With DFT (r2SCAN), we obtain for BiTaO$_{4}$ (P2/c, monoclinic) (constrained to the InTaO$_{4}$ lattice) an elastic Debye temperature of 259.6 K and a hole mass (harmonic mean over directions) of 1.038 m_e.
Calculations on Au$_{3}$NO$_{3}$Se (R3c, rhombohedral) with DFT-PBEsol yield an elastic Debye temperature of 145.5 K.
With DFT-PBEsol, we obtain for PtSi (P6$_{3}$/mmc, hexagonal) (constrained to the PtGe lattice) an elastic Debye temperature of 282.6 K.
Calculations on GeSi8C (R3m) with DFT-PBEsol yield an elastic Debye temperature of 564.4 K.
With DFT-PBEsol, we obtain for MgGa$_{2}$Se$_{2}$S$_{2}$ (C2, monoclinic) (constrained to the MgAl$_{2}$Se$_{2}$S$_{2}$ lattice) an elastic Debye temperature of 258.4 K.
Calculations on La3AsS3 (P21/m) with DFT (r2SCAN) yield an elastic Debye temperature of 264.8 K.
Calculations on Li$_{4}$TiS$_{4}$ (I-42m, tetragonal) with DFT-PBEsol yield an elastic Debye temperature of 328.4 K.
With DFT-PBEsol, we obtain for Sc$_{2}$HfPd (P4/mmm, tetragonal) an elastic Debye temperature of 297.4 K.
With DFT-PBEsol, we obtain for Fr$_{3}$RbAg$_{4}$ (Pmmm, orthorhombic) an elastic Debye temperature of 95.52 K.
Calculations on Ba$_{3}$As$_{2}$Sb (P-62m, hexagonal) with DFT (r2SCAN) yield an elastic Debye temperature of 176.9 K.
With DFT (r2SCAN), we obtain for KHF$_{2}$ (C2/m, monoclinic) (constrained to the TlHF$_{2}$ lattice) an elastic Debye temperature of 244.8 K.
Calculations on TiRuCu (I4mm, tetragonal) with DFT-PBEsol yield an elastic Debye temperature of 395.3 K.
With DFT (r2SCAN), we obtain for Ga$_{3}$AlPBi$_{3}$ (Pmm2, orthorhombic) an elastic Debye temperature of 228.7 K.
With DFT-PBEsol, we obtain for Na$_{2}$ZrSeO$_{6}$ (R-3, rhombohedral) (constrained to the Na$_{2}$ZrTeO$_{6}$ lattice) (remark: doubtful) an elastic Debye temperature of 622.1 K.
Calculations on La3Pb7 (Cmmm) with DFT-PBEsol yield an elastic Debye temperature of 174.1 K.
Calculations on Ba$_{7}$Y$_{3}$O$_{2}$ (Cmmm, orthorhombic) (constrained to the Ba$_{7}$In$_{3}$O$_{2}$ lattice) with DFT (r2SCAN) yield an elastic Debye temperature of 149.1 K.
Calculations on KTlBr$_{2}$ (R-3m, rhombohedral) with DFT (r2SCAN) yield an elastic Debye temperature of 129.3 K.
With DFT-PBEsol, we obtain for NaAlSe$_{2}$ (P-3m1, trigonal) an elastic Debye temperature of 328.5 K.
Calculations on Cs$_{2}$CrF$_{5}$ (P4/mmm, tetragonal) with PET-OMat-S (machine-learned potential) yield an elastic Debye temperature of 209.4 K.
Calculations on TaAl$_{6}$ (C2/m, monoclinic) with DFT (r2SCAN) yield an elastic Debye temperature of 407.5 K.
Calculations on K$_{6}$H$_{2}$ClF$_{3}$ (Cm, monoclinic) with DFT-PBEsol yield an elastic Debye temperature of 292.8 K.
Calculations on C11b MoGe$_{2}$ with DFT-PBEsol yield an elastic Debye temperature of 531.1 K.
Calculations on CuTi2Te4 (C2/m) with hybrid DFT (HSE06) yield an elastic Debye temperature of 233.4 K.
Calculations on CaSe$_{2}$ (C2/c, monoclinic) with DFT-PBEsol yield an elastic Debye temperature of 250.0 K.